Calculated properties

Task: estimate the r2SCAN+rVV10 result for a trigonal ZrS2(0001) slab in P-3m1 (1T polytype, 17.6 Å slab, relaxed in the 1×1 cell, cut between atomic planes 2.97 Å apart, with S outermost on both sides, for the Zr atom 1.44 Å below the outermost atom).
Answer: atomic displacement along the outward surface normal from the bulk-truncated position 0.00 angstrom, in-plane shift Δr∥ from the bulk lattice site 0.00 angstrom, Bader effective charge Q 2.17 e and d_min(Zr-S) 2.566 angstrom